At the DFT-PBEsol level, TaRh2Ga in P4/mmm shows a volume of 14 Å³ per atom.

According to r²SCAN+rVV10, a Co substitutional on Hg in zinc-blende mercury selenide (3.7% Co substitution) (remark: doubtful: the moment doesn't fit the electron count, so bands are partly filled on this k-mesh) has a net spin moment of the cell of 2.75 μB and a largest spin moment on one atom of 2.386 μB.

At the DFT-PBEsol level, a (110)-oriented HfTiCu surface in P4/nmm (slab thickness = 4.3 Å) shows a surface energy of 2.1 J/m².

According to EAM (force field), CoPdNi$_{2}$ in P3m1 has an elastic constant C44 of 45.23 GPa, a Poisson's ratio (Hill average) of 0.337, a longitudinal speed of sound in a polycrystal of 4.841 km/s, a transverse speed of sound in a polycrystal of 2.399 km/s and an elastic Debye temperature of 348.6 K.

According to BLYP, a Si substitutional on P in GaAl$_{4}$P$_{4}$As in I-4 (site fraction 1/16) (remark: doubtful: it includes the strain energy of another functional's geometry) has a substitution energy of 2.4 eV.

At the PET-OMat-S (machine-learned potential) level, a Se substitutional on S in a sheet of CoTeS (site fraction 1/12) shows a substitution energy of 0.0 eV.

At the DFT-r2SCAN level, Sn substituting for Sb (site 3 of 4) in In3AlAs2Sb2 in Cm (1 in 8) shows a lattice constant a of 29.05 Å, a lattice constant b of 4.364 Å, a lattice constant c of 7.665 Å, a mean distance from the doped site to its 4 nearest neighbours of 2.745 Å and a change in volume per atom of -0.023 %.

At the r²SCAN+rVV10 level, HfNiGe in Pnma shows a volume of 15 Å³ per atom.